DFT results

PBEsol, Reuss's bound at 300 K, on the crystal relaxed again in that predicts that clinopyroxene CrLiGe$_{2}$O$_{6}$ [P2$_{1}$/c] has a bulk elastic modulus of 101 GPa.

revPBE predicts that C [Fd$\bar{3}$m] has a bulk elastic modulus of 423 GPa. Experimentally, it has a bulk modulus of 442 GPa (cubic, 298 K).

HSE06+D3 predicts that eulytite (Bi$_{4}$Si$_{3}$O$_{12}$) has a bulk elastic modulus of 73 GPa.

BLYP gives Sr [Fm-3m] a bulk elastic modulus of 11 GPa. Experiment gives Sr (Fm-3m) a bulk modulus of 11.6 GPa (298 K, isothermal).